Calculations on interstitial H in amorphous In-Hf oxide (In:Hf = 5:1) (155-atom sample no. 6, Fermi level at the conduction band minimum, against ½H2) with DD-PBE0 (remark: a learned potential made the glass; not checked against measurements) yield a formation energy at the most stable site (charge +1) of -1.06 eV and a formation energy at the most stable site (charge -1, counting only the hydride at -1) of 0.63 eV.

Calculations on V_O defect in amorphous In-Zn oxide, In/Zn = 2/1 (model 7 (168 atoms/cell), Fermi level at EC, reservoir ½O2) with HSE06 (relaxed in HSE06) (remark: a learned potential made the glass; not checked against measurements) yield a formation energy at the most stable site (charge +2) of 1.34 eV.

Calculations on amorphous indium gallium zinc oxide (In:Ga:Zn = 1:2:1 in atomic ratio) with interstitial hydrogen (model 4 (171 atoms/cell), Fermi level at EC, reservoir ½H2) with HISS (remark: a learned potential made the glass; not checked against measurements) yield a formation energy at the most stable site (charge -1, counting only the hydride at -1) of 0.31 eV and a formation energy at the most stable site (charge -1, as a hydroxyl beside two trapped electrons) of 0.00 eV.

With HSE06 (relaxed in HSE06), we obtain for interstitial hydrogen in low-density amorphous InGaZnO4 (5.53 g/cm³) (model 3 (168 atoms/cell), Fermi level at EC, reservoir ½H2) (remark: a learned potential made the glass; not checked against measurements) a formation energy at the most stable site (charge +1) of -0.97 eV.

Calculations on amorphous indium tin zinc oxide (In:Sn:Zn = 4:1:1 in atomic ratio) with interstitial hydrogen (model 6 (150 atoms/cell), Fermi level at EC, reservoir ½H2) with HSE06 (relaxed in HSE06) (remark: a learned potential made the glass; not checked against measurements) yield a formation energy at the most stable site (charge +1) of -1.59 eV, a formation energy at the most stable site (charge -1, counting only the hydride at -1) of 1.38 eV and a formation energy at the most stable site (charge -1, as a hydroxyl beside two trapped electrons) of 0.34 eV.

With DD-PBE0, we obtain for interstitial H in amorphous In-Si oxide (In:Si = 5:1) (155-atom sample no. 6, Fermi level at the conduction band minimum, against ½H2) (remark: a learned potential made the glass; not checked against measurements; includes a lasting rearrangement of the glass) a formation energy at the most stable site (charge -1, as a hydroxyl beside two trapped electrons) of -0.84 eV.